Calculated properties

compound	space group	method	average volume per atom [A^3/atom]
AlZnMn2	I4/mmm	DFT-r2SCAN	13.6
Ge2S4F	C2	r2SCAN+rVV10	22.8
IrFe2O6	P-31m	r2SCAN+U	10.1
Tc3CN	P63mc	DFT-r2SCAN	10.6